Calculated properties

compound; case; method; remark; result
W_2 on clean monoclinic WO3(001); no reaction with the surface; GGA-PBEsol; "the same calculation in r2SCAN+rVV10 missed its lab check; an atom lies within the surface; may include a change of the surface itself; rests on an intact structure that is metastable against reacting with the surface"; ΔE(upright or heaped − flat-lying) 0.16 eV
adsorbed Zn cluster of size n = 3 on Ti(0001); lowest-energy isomer identified, without surface reaction; RPBE; "the same calculation in r2SCAN+rVV10 missed its lab check; the slab's magnetism may be an artefact"; "energy released per atom when isolated adatoms aggregate into the cluster (positive if exothermic) 0.05 eV; single-atom removal energy, referenced to an isolated adatom on the surface 0.09 eV; E/atom above the bulk metal -0.49 eV; Eb = (E_slab + n E_atom − E_cluster/slab)/n 1.23 eV"